DFT results

Crystal & System & Functional & Remark & Mean effective co-ordination number of indium & Average In bond length [Å] & Average atoms-in-molecules (AIM) charge on indium [e] & Mean bond-vector change far from the dopant atoms [Å] \\
\hline
substrate-free film of 7 cation layers cut parallel to (0001) from a wurtzite-type AlN crystal (P63mc) & 2×2 cell, 3 OH⁻ on the positive face and 3 H⁺ on the negative face, 1 In substituting Al per 33 Å² cell, dopants in the outermost cation layer of the positive face & r²SCAN+rVV10 & not checked against measurements & 5.1 & 2.197 & 1.77 & 0.00 \\